{"formula": "Pb₂As₃O₆Br", "sg": "No. 11", "xc": "DFT-HSE06", "theoretical least direct gap [eV]": 4.41, "theoretical band gap with spin-orbit coupling [eV]": 4.07, "theoretical least direct gap with spin-orbit coupling [eV]": 4.12}